A (001)-oriented surface of monoclinic Ag1 Cd2 In1 S4 (Cm, #8) (differently terminated) was studied in DFT (r2SCAN) (remark: may be polar), where its specific surface energy equals 0.51 J/m2.
A (111)-oriented surface of cubic Li1 Ni2 Si1 (Fm3̄m, #225) (nonmagnetic calculation) was studied in DFT (r2SCAN), where its specific surface energy equals 1.50 J/m2.
Within DFT (PBEsol), the (010) surface of BaZn2Sb2 (Pnma) is found to have a specific surface energy of 0.53 J/m2.
A (100)-oriented surface of orthorhombic Cd1 K2 O2 (Pbcn, #60) was studied in DFT (r2SCAN), where its specific surface energy equals 0.41 J/m2.
Within DFT (r2SCAN), a (101̄0)-oriented surface of trigonal Ge1 O8 Si3 (P3₂21, #154) is found to have a specific surface energy of 1.23 J/m2.
Within r2SCAN+rVV10, a (112̄)-oriented surface of monoclinic Ag1 Bi1 Pd3 (Cm, #8) is found to have a specific surface energy of 1.25 J/m2.
Within DFT (r2SCAN), a (201)-oriented surface of orthorhombic N4 Sc3 Ta1 (Cmmm, #65) is found to have a specific surface energy of 1.48 J/m2.
A (011)-oriented surface of orthorhombic Bi1 Ca2 O4 (Pbam, #55) was studied in DFT (r2SCAN), where its specific surface energy equals 0.67 J/m2.
The (111) surface of β-MoB (Cmcm) was studied in DFT (r2SCAN), where its specific surface energy equals 2.63 J/m2.
Within DFT (r2SCAN), a (101)-oriented surface of tetragonal Ba3 Ge1 O5 (I4/mcm, #140) (remark: may be polar) is found to have a specific surface energy of 1.01 J/m2.
The (102) surface of RbClO4 (Pnma) was studied in r2SCAN+rVV10, where its specific surface energy equals 0.26 J/m2.
A (110)-oriented surface of monoclinic O9 W2 Y2 (P2₁/c, #14) was studied in DFT (r2SCAN), where its specific surface energy equals 0.88 J/m2.
Within r2SCAN+rVV10, a (101)-oriented surface of orthorhombic B1 Cl1 F4 Pb1 (Pmn2₁, #31) is found to have a specific surface energy of 0.39 J/m2.
Within DFT (r2SCAN), a (010)-oriented surface of orthorhombic B6 Rh8 Sr3 (Fmmm, #69) is found to have a specific surface energy of 1.51 J/m2.
Within DFT (r2SCAN), a (213̄0)-oriented surface of hexagonal Al1 Fe3 Nb2 (P6₃/mmc, #194) is found to have a specific surface energy of 2.63 J/m2.
The (001) surface of CaZr2Ir2 (I4/mmm) was studied in DFT (r2SCAN), where its specific surface energy equals 1.29 J/m2.
Within DFT (r2SCAN), the (100) surface of Sc6MgNi2 (Immm) (no spin) is found to have a specific surface energy of 1.23 J/m2.
Within r2SCAN+rVV10, a (011̄5)-oriented surface of rhombohedral Ba3 In4 O9 (R32, #155) is found to have a specific surface energy of 1.16 J/m2.
Within r2SCAN+U, a (100)-oriented surface of orthorhombic Cu1 O9 P3 (P2₁2₁2₁, #19) (remark: perhaps lowered by a distortion) is found to have a specific surface energy of 0.62 J/m2.
A (110)-oriented surface of orthorhombic Al2 In1 N3 (Cmc2₁, #36) was studied in DFT (r2SCAN), where its specific surface energy equals 2.05 J/m2.
A (011̄5)-oriented surface of rhombohedral C2 Ta3 (R3̄m, #166) was studied in DFT (r2SCAN), where its specific surface energy equals 2.21 J/m2.
Within DFT (r2SCAN), the (11-24) surface of YGaTeO6 (P-31c) is found to have a specific surface energy of 1.32 J/m2.
Within DFT (r2SCAN), a (213)-oriented surface of scheelite-type silver perrhenate is found to have a specific surface energy of 0.27 J/m2.
The (110) surface of Na2MgSnTe4 (C2) was studied in r2SCAN+rVV10 (remark: may be polar), where its specific surface energy equals 0.34 J/m2.
Within DFT (r2SCAN), a (110)-oriented surface of tetragonal Al1 In1 Se2 (I4/mcm, #140) is found to have a specific surface energy of 0.17 J/m2.
A (112)-oriented surface of orthorhombic Fe5 Ir3 (Cmmm, #65) was studied in r2SCAN+rVV10, where its specific surface energy equals 2.99 J/m2.
Within DFT (r2SCAN), a (0001)-oriented surface of trigonal Cd1 Li2 O2 (P3̄m1, #164) is found to have a specific surface energy of 0.62 J/m2.
Within DFT (r2SCAN), a (011̄2)-oriented surface of trigonal N3 Sc2 Ti1 (P3̄m1, #164) is found to have a specific surface energy of 1.39 J/m2.
A (113̄)-oriented surface of double perovskite NiMnSc₂O₆ was studied in DFT (r2SCAN), where its specific surface energy equals 1.54 J/m2.
Within DFT (r2SCAN), the (103) surface of V5AlC2 (Immm) is found to have a specific surface energy of 2.63 J/m2.
A (0001)-oriented surface of hexagonal As3 Pd5 Sr4 (P6̄m2, #187) was studied in DFT (r2SCAN), where its specific surface energy equals 1.09 J/m2.
Within r2SCAN+U, a (001)-oriented surface of β′-molybdenum trioxide is found to have a specific surface energy of 0.29 J/m2.